First-principles data

Q: What does transition-state theory on rev-vdW-DF2 on r²SCAN+rVV10 geometries give for an isolated Si atom on suspended monolayer h-BN with one B monovacancy (remark: not checked against measurements; only between two bound sites, not for getting free; leaving the opening costs more; rough, by a factor of ten or more; no tunnelling)?
A: The log₁₀ of the rate in s⁻¹ of crossing the membrane's permeation barrier from the landing site (T = 25 °C) is -22.8 and the log₁₀ of the rate in s⁻¹ of crossing the membrane's permeation barrier from the landing site (T = 400 °C) is -2.9.